bare Cu(111), surface Cu atom (bonded to 9 Cu, and to Mo of the adsorbate; level with the adsorbate-free surface's top heavy atom) beside the adsorbed product of the step MoCl4* → MoCl3* + Cl* (earlier: MoCl5 dissociates at its bond to Cl), coverage 1.14 per nm²
functional: PBEsol ΔSCF on r2SCAN+rVV10 geometries
remark: its lab check passed, but had no case like this; the product may have lower forms
core-level Cu 2p3/2 binding energy (from the Fermi level, calibrated to one measured line): 932.62 eV
core-level Cu 2p3/2 binding-energy shift (relative to the substrate's own line): -0.19 eV